Simulation summary

## w-GaN:Er with Er at 41.7% of cation sites, stress-free, one quasi-random Ga28Er20N48 cell, single domain
DFT-LDA results
remark: the same calculation in r2SCAN+rVV10 missed its lab check
piezo coefficient d33: 23.0 pm/V
piezo coefficient d31: -9.7 pm/V
piezo coefficient d15: -5.5 pm/V
effective piezoelectric coefficient d33,f of a clamped film along c: 10.36 pm/V

## β-Si3N4(0001) with 6.0 NH2 and 6.0 NH per nm², band of the Si-I stretch of I bonded to Si (mixed with the skeletal bend at SiH2 bonded to I and N; one mode per cell) at the reacting site after the step N-H* + SiH2I2 → N-SiH2I* + HI, 1.5 nm² cell
DFT (PBEsol) results
remark: not checked against measurements; the product may have lower forms; less sure, as it couples to atoms that were held; rough, from few k-points
in-plane IR intensity per cell (x + y): 47 km/mol

## graphite(0001) surface, one impact of a neutral 14 eV Ar atom, incident at 60° from the normal, on a line that passes 1.80 Å from C at the top and 0.95 Å from C at the top, slab at 0 K, at the moment of the greatest force on the projectile
RPBE on r2SCAN geometries results
remark: not checked against measurements; one trajectory, not a mean
potential energy U, with U = 0 for the slab at rest and the projectile infinitely far away: 3.25 eV

## an α-In2Se3-type monolayer of Ga2S3, at +4% biaxial strain, in a form with sixfold metals and the middle anion moved along a lattice vector, on the polar form's lattice
DFT-LDA results
remark: not checked against measurements
energy relative to the polar phase: 76.74 meV per 5-atom cell

## [WO3(O2)]²⁻ anion in water, roughly trigonal bipyramidal, singlet, ligand bound by 2 O; ligand, in any protonation state: peroxide
ωB97M-V/SMD//B3LYP-D4 with no outer waters results
lowest Wiberg bond order from W to the ligand's O: 0.50
highest Wiberg bond order from W to the ligand's O: 0.58
lowest W–oxo Wiberg bond index: 1.33
highest W–oxo Wiberg bond order: 1.40

## Cu_5/Si(100)-(2×1) with each dimer capped by one OH and one H, all OH groups lying along one side of the row, lowest form found, unreacted with the surface
rev-vdW-DF2 results
remark: the same calculation in r2SCAN+rVV10 missed its lab check; an atom lies within the surface; rests on an intact structure that is metastable against reacting with the surface
ΔE per atom relative to bulk metal: 1.14 eV
energy released per atom on forming the adsorbed cluster from free gas-phase atoms (positive if exothermic): 2.46 eV
energy to split into supported clusters of 3 and 2 atoms: 1.07 eV

## bare α-quartz SiO2(0001), closed by siloxane bridges, etch step (*O)4Si + HF(g) + HF(g) → (*O)3SiF + *OH + HF(g) (HF breaking the Si-O back bond, with a second HF as the proton's relay), 1.44 nm² cell
transition-state theory on HSE06-D3(BJ)//r2SCAN+rVV10 results
remark: r2SCAN+rVV10 missed its lab check on barriers; a higher saddle may lie on the way; a lower path may exist
log10(k/s⁻¹) for barrier crossing from the adsorbed state at 25 °C: -41.8
log10(k/s⁻¹) for barrier crossing from the adsorbed state at 250 °C: -19.5
log10(k/s⁻¹) for barrier crossing from the adsorbed state at 600 °C: -7.7

## an extra Cu atom in amorphous Cu50Zr50, relaxed from the largest voids, mean over sites
DFT (r2SCAN) results
remark: this method missed its lab check; a learned potential made the glass; other atoms move most in some hops; single hops understate the barrier to diffusion
minimum single-hop barrier: 0.71 eV

## uncovered Ru(0001) surface, reaction Cl* + SiH3* → SiH3Cl (ligand's removal by a reducing agent's fragment; following SiH3Cl → SiH3* + Cl*; the grafted Si is bonded to three Ru of the surface), 1.01 nm² cell
r2SCAN+rVV10 results
remark: not checked against measurements; a higher saddle may lie on the way; other bonds change too
energetic span of the reaction path, desorption included (largest rise from any state to a later one): 4.20 eV

## SiF2 adsorbed on the (111) facet of NiSi2 with Si as the terminating layer
r2SCAN+rVV10//rev-vdW-DF2 results
remark: the same calculation in rev-vdW-DF2 missed its lab check
adsorption energy ΔE_ads (exothermic negative): -1.78 eV
formation energy E_f with respect to gaseous HF, SiH4 and H2: -2.64 eV

## Co at the Σ5 (001) twist grain boundary in fcc Cu, substituting on the most open Cu site, one solute atom per 0.64 nm²
DFT (r2SCAN) results
remark: this method missed its lab check
E_seg vs. substitutional solute in bulk Cu (E_seg < 0: segregation favored): -0.06 eV

## gas-phase reaction SnH3(NEt2) → SnH2 + HNEt2
ωB97M-V//PBE0-D3(BJ) results
remark: not checked against measurements
enthalpy of activation at 298 K (one step): 188.9 kJ mol⁻¹
G_TS − G_reactants at 298 K and 1 bar, single step: 190 kJ mol⁻¹
G_TS − G_reactants at 500 K and 1 bar, single step: 190 kJ mol⁻¹
G_TS − G_reactants at 700 K and 1 bar, single step: 190 kJ mol⁻¹

## a-InGaZnO4 at a low density of 5.24 g/cm³, 10 O atoms (those within 4 Å of the defect) at an O vacancy (charge 0; the missing O was bonded to 2 In and 2 Zn; nearest metals In at 1.8 Å, In at 2.2 Å, Zn at 2.5 Å and Zn at 2.6 Å)
DFT (r2SCAN) results
remark: not checked against measurements; a learned potential made the glass
mean O 1s ΔBE (initial state, same atoms, defective minus defect-free): -0.18 eV

## amorphous In-Ga-Zn oxide (In:Ga:Zn = 1:3:2), Ga atom (bonded to 4 O; 2.73 Å from the defect) at interstitial H (charge -1; as a hydroxyl; nearest metals Zn at 2.6 Å, Ga at 2.6 Å, Ga at 2.7 Å, In at 3.3 Å and In at 3.3 Å)
DFT (r2SCAN) results
remark: not checked against measurements; a learned potential made the glass; metals trap two of the electrons, and in HSE06 such forms are almost never as stable as charge +1; without the cell's charged background, about 0.2 eV higher per unit of positive charge; with the core hole its sign may differ
Ga 1s BE shift (initial state only) vs. mean Ga BE of the defect-free film: 0.13 eV
initial-state contribution to the Ga 1s binding energy shift, referenced to the same atom with no defect present: 0.21 eV

## vacuum-separated HfO2 (001) slab containing 6 cation layers and constructed from the monoclinic structure (space group P21/c), with 1 × (O replaced by 2 Cl) on each face per 26 Å² cell
r2SCAN+rVV10 results
remark: not checked against measurements
average bond length of 4-fold coordinated surface O: 2.17 Å
mean Bader charge of 4-coordinate oxygen at the surface: -1.34 e

## bare Mo(110) slab, reaction TiCl4 → TiCl2* + Cl* + Cl* (in which further bonds part too), 1.12 nm² cell, gas at 10 Pa
transition-state theory on r2SCAN+rVV10 results
remark: this method missed its lab check on sticking probabilities; a higher saddle may lie on the way; an unconfirmed saddle; other bonds change too; the saddle may be that of another motion; with estimated vibrations
decadic logarithm of the reverse reaction rate constant, k in s⁻¹, at 250 °C: 11.6

## an O vacancy near the interface of Al2O3 on 4H-SiC(0001), 2.2 Å into the amorphous Al2O3 from interface 2, the C face, (000-1), of 4H-SiC against Al2O3, at a site bonded to 3 Al, Fermi level at the VBM of 4H-SiC, against O2 molecules
DFT (r2SCAN) results
remark: one site in one model; includes a wider rearrangement of the stack; not converged with the cell's size; a lower structure may be missing; not checked against measurements
ΔE_f, charge state +2: 3.66 eV

## oxygen vacancy with incorporated nitrogen near the interface between amorphous Al2O3 and the amorphous InGa3Zn2O8 beneath it, 2.6 Å into the amorphous InGa3Zn2O8 from interface 1
TASK results
remark: one site in one model; the glass itself may hold the carrier; includes a wider rearrangement of the stack; the same calculation in HSE06 missed its lab check
(+2/+1) charge transition level above the a-InGa3Zn2O8 VBM: 0.57 eV

## Hf_Ga with added H near the a-Al2O3/a-InGaZnO4 interface, 3.8 Å into the amorphous InGaZnO4 from interface 1
DFT (r2SCAN) results
remark: one site in one model; includes a wider rearrangement of the stack; not checked against measurements
hydrogen binding energy (positive when bound, relative to the free atom) for E_F at the top of the valence band of amorphous InGaZnO4: 4.75 eV
energy required to remove the H atom to a free atom, with the Fermi level at midgap of amorphous InGaZnO4: 3.99 eV
E_b(H) at E_F = E_C of a-InGaZnO4 (vs. free H atom, E_b > 0 means bound): 3.24 eV

## surface reaction CH2CCH_ads → CH2C_ads + CH_ads over Co(0001)
rev-vdW-DF2 results
remark: this method missed its lab check
energy barrier for the surface reaction from the adsorbed initial state: 1.04 eV

## InTe-II
RPBE + Boltzmann transport with electron-phonon scattering results
remark: the same calculation in r2SCAN missed its lab check on Hall coefficients for a constant mean free path; without dispersion, so weakly bound layers or chains may lie too far apart; the phonons aren't converged
normal Hall coefficient at 295 K (low field, negative for n-type conduction): -4.09 ×10⁻¹⁰ m³/C
μ_Hall (T = 295 K, e-ph scattering only): 11 cm² V⁻¹ s⁻¹

## Cl-passivated Si0.75Ge0.25(001)-(2×1) strained to the Si lattice constant (−1.0%), reaction SiCl2(g) + Cl* → SiCl3* (insertion in a surface bond) at a surface Si atom, 2.36 nm² cell
ωB97M-V//r2SCAN+rVV10 results
remark: not checked against measurements; one random arrangement of the alloy
adsorption energy prior to reaction, negative for binding: -0.30 eV
energy change on going from the separated reactants to the product: -1.50 eV

## O diffusing outward at the Rh(100) surface, the most weakly bound atom of an adsorbed layer of 10.4 O atoms/nm² (6 per cell), with the others left on the surface, from its most stable site up to 2.15 Å deep to that on the surface
rev-vdW-DF2 results
remark: not checked against measurements; the layer reconstructs the surface, and other reconstructions may be lower
zero-point-exclusive overall barrier height: 0.26 eV
ZPE-corrected barrier minus uncorrected barrier: -0.01 eV
attempt frequency at 300 °C: 5.5e+12 s⁻¹

## normal spinel MgAl2O4, N in an interstitial position
hybrid DFT (HSE06) results
remark: a lower state may be missing; the host's gap may be too narrow; this method missed its lab check
(3+/1+) CTL above the VBM: 1.53 eV
(3+/1+) CTL below the CBM: 5.65 eV
(1+/0) CTL above the VBM: 2.69 eV
(1+/0) CTL below the CBM: 4.49 eV
(0/1−) CTL above the VBM: 3.76 eV
(0/1−) CTL below the CBM: 3.43 eV